Calculated properties

Within PBE, PrCo6B3 [#155] is found to have a density of 7.95 g/cm³, an energy above competing phases of 225 meV/atom and a states at Fermi level of 0.83 per eV per atom.

Sm4N2S3 [#12] was studied in PBE, where its density equals 5.82 g/cm³ and its energy above competing phases equals -33 meV/atom.

Within r²SCAN, NiMnS2 [#156] is found to have a density of 4.46 g/cm³, a cohesive energy of 4.13 eV/atom and a states at Fermi level of 0.53 per eV per atom.

Within r²SCAN, Ta5Pt2Ge [#140] is found to have a density of 16.83 g/cm³, an energy above competing phases of 72 meV/atom, a cohesive energy of 7.32 eV/atom and a states at Fermi level of 0.81 per eV per atom.

Experiment gives KNO3 (Pnma) a cohesive energy of 1804.1 kJ/mol, or 3.7396 eV per atom (298 K). Experiment gives KNO3 (α, orthorhombic, G0_2, Pnma) a density of 2.109 g/cm³. phase III nitrate of potash was studied in r2SCAN+rVV10, where its density equals 2.36 g/cm³, its energy above competing phases equals 7 meV/atom and its cohesive energy equals 3.96 eV/atom.

In the lab, VF2 (tetragonal, P42/mnm) shows a density of 3960 kg/m³. Within r2SCAN+U+rVV10, vanadium difluoride (VF2) [#18] is found to have a density of 4.08 g/cm³ and an energy above competing phases of 13 meV/atom.

Within r²SCAN, Gd2BeB2C2 [#65] is found to have a density of 6.65 g/cm³, an energy above competing phases of 55 meV/atom, a cohesive energy of 6.07 eV/atom and a states at Fermi level of 0.30 per eV per atom.

Within PBE, CaLaON [#14] is found to have a density of 5.17 g/cm³, an energy above competing phases of 67 meV/atom and a cohesive energy of 5.69 eV/atom.

NaMoO2 [#166] was studied in r²SCAN, where its density equals 5.97 g/cm³, its energy above competing phases equals 138 meV/atom, its cohesive energy equals 4.92 eV/atom and its states at Fermi level equals 0.11 per eV per atom.

NaC6 [#194] was studied in r2SCAN+rVV10, where its density equals 2.18 g/cm³, its energy above competing phases equals 18 meV/atom, its cohesive energy equals 6.75 eV/atom and its states at Fermi level equals 0.23 per eV per atom.

Within PBE, MgZr2H6 [#166] is found to have a density of 4.34 g/cm³, an energy above competing phases of -22 meV/atom, a cohesive energy of 3.52 eV/atom and a states at Fermi level of 0.14 per eV per atom.

In the lab, ZnAl2Se4 (I-4) shows a density of 4.37 g/cm³ (direct experimental density, not x-ray). defect chalcopyrite zinc aluminum selenide was studied in PBE, where its density equals 4.16 g/cm³, its energy above competing phases equals -15 meV/atom and its cohesive energy equals 3.47 eV/atom.

Within r²SCAN, Tl2Fe3Mo2O11 [#5] is found to have a density of 4.84 g/cm³, a cohesive energy of 5.06 eV/atom and a states at Fermi level of 0.113 per eV per atom.

Zr2OsTe2 [#194] was studied in r2SCAN+rVV10, where its density equals 8.05 g/cm³, its energy above competing phases equals 489 meV/atom, its cohesive energy equals 5.51 eV/atom and its states at Fermi level equals 0.43 per eV per atom.

Within r²SCAN, trichromium tetroxide (Cr3O4) [#141] is found to have a density of 5.08 g/cm³ and a cohesive energy of 5.34 eV/atom.

RbLiOs2O6 [#194] was studied in r²SCAN, where its density equals 7.09 g/cm³ and its cohesive energy equals 5.00 eV/atom.

Within r²SCAN, cubic double perovskite barium yttrium tantalate is found to have a density of 7.03 g/cm³, an energy above competing phases of -84 meV/atom and a cohesive energy of 6.80 eV/atom.

K2MgMnF6 [#123] was studied in r2SCAN+U, where its density equals 3.30 g/cm³ and its energy above competing phases equals 5 meV/atom.

Within r2SCAN+U+rVV10, Na3Mn2AuO6 [P-1] is found to have a density of 5.71 g/cm³.

TlFeI3 [#62] was studied in r2SCAN+rVV10, where its density equals 6.42 g/cm³, its energy above competing phases equals 12 meV/atom and its cohesive energy equals 2.81 eV/atom.

Cs4RhSbCl12 [#123] was studied in r2SCAN+rVV10, where its density equals 3.72 g/cm³, its energy above competing phases equals -29 meV/atom and its cohesive energy equals 3.19 eV/atom.

Within r²SCAN, GdAl2Ge2 [#164] is found to have a density of 5.64 g/cm³, an energy above competing phases of -47 meV/atom, a cohesive energy of 4.27 eV/atom and a states at Fermi level of 0.33 per eV per atom.

When Mg2TiO4 (Fd-3m) is measured, the density is 3.52 g/cm³ (single crystal, synthetic octahedral crystals, specific gravity). Within r²SCAN, Mg2TiO4 [Pnma] is found to have a density of 3.41 g/cm³, an energy above competing phases of 68 meV/atom and a cohesive energy of 5.88 eV/atom.

As measured, MoF3 (R-3c) has a density of 4.64 g/cm³. Within r2SCAN+U, molybdenum(III) fluoride (MoF3) [#221] is found to have a density of 3.66 g/cm³ and an energy above competing phases of 28 meV/atom.